First-principles data

r2SCAN+U+V (U and V by linear response) run on Na3Fe2O6 in C2, element: Fe finished: DFT+U+V bandgap Eg (r2SCAN functional) = 1.22 eV